indium gallium zinc oxide (space group P2/m), Vac_In-Si_Ga complex, an ordered alloy by HSE06 (remark: Si_Ga–v_In can rearrange into a lower defect; shallow levels aren't counted) -> lowest stable charge state q_min -2 e
W0.143Mo0.857Se2 (space group R3m), random substitutional alloy by r2SCAN+rVV10 -> mean atomic volume 20.7 Å³/atom
CaMg2As2 (space group P-3m1), (10-12) surface, ending in As over Mg by r2SCAN -> surface energy σ 0.83 J/m²
AgCd2GaS4 (space group Pmn21), (110) surface, Ag termination above S by r2SCAN -> out-of-plane displacement of outer silver atoms (positive away from the slab centre) -0.57 Å